DFT results

| formula | space group | theory | result |
|---|---|---|---|
| NiPtF6 | No. 163 | r2SCAN+U | mean spins with what they induce (Ni) 2 μB |
| La2MgAlO6 | No. 148 | DFT (r2SCAN) | mean spins with what they induce (O) 0.17 μB |
| Rb3Fe2Se4 | No. 62 | DFT (r2SCAN) | mean spins with what they induce (Fe) 4.29 μB |
| Li2VOF4 | Cc | r2SCAN+U | mean spins with what they induce (V) 1 μB |